{"compound": "MoI4 adsorbed on Si-terminated Mo3Si(110) precovered with 14.8 H per nm²", "system": "1.35 nm² cell", "method": "rev-vdW-DF2", "remark": "the layer rearranges into a higher form than its reference, and a lower one may exist; an adsorbed state may be short-lived", "shortest bond between an Mo atom of the adsorbate and an Mo atom of the surface [Å]": 2.38, "shortest interfacial Mo–Si bond, adsorbate Mo to surface Si [Å]": 2.60, "shortest interfacial I–Si bond, adsorbate I to surface Si [Å]": 2.69, "shortest interfacial I–Mo bond, adsorbate I to surface Mo [Å]": 2.91, "d_max(Mo-I) within the adsorbate [Å]": 2.88}
{"compound": "MoCl4 adsorbed on Si-terminated tetragonal MoSi2(112) precovered with 19.4 Mo per nm²", "system": "1.24 nm² cell", "method": "rev-vdW-DF2", "remark": "an adsorbed state may be short-lived; it may split as it lands", "shortest bond between an Mo atom of the adsorbate and an Mo atom of the surface [Å]": 2.30, "shortest interfacial Cl–Mo bond, adsorbate Cl to surface Mo [Å]": 2.40, "d_max(Mo-Cl) within the adsorbate [Å]": 2.48}